According to r²SCAN+rVV10, S-for-anion substituted Pca21 ZrO₂, 1.56% of the anion sites (mechanically free, Zr₃₂O₆₃S cell, monodomain, long axis as 1, polarization as 3, sign of P taken from the fluorite reference) has a clamped-ion contribution to the piezoelectric constant e33 of 0.64 C m⁻², an e33, ionic part of -2.35 C m⁻² and a clamped-ion elastic constant C33 of 410 GPa.